| Formula | Symmetry | Case | Theory | Remark | Result |
|---|---|---|---|---|---|
| BaPtGe | P213 | (111) surface, ending in half a plane of Ba over Pt | r2SCAN meta-GGA | - | electron work function 3.38 eV |
| tetragonal YBi(PO$_{4}$)$_{2}$ | I$\bar{4}$m2, No. 119 | missing O atom (VO), 8i position, fractional coordinates 0.32, 0, 0.1 | HSE06 hybrid DFT | further charges may be stable | (2+/0) level relative to the valence band maximum 2.90 eV; (2+/0) level's depth below the conduction band minimum 3.34 eV; (0/1-) level relative to the valence band maximum 4.99 eV; (0/1-) level's depth below the conduction band minimum 1.26 eV; (1-/2-) level relative to the valence band maximum 5.29 eV; (1-/2-) level's depth below the conduction band minimum 0.95 eV |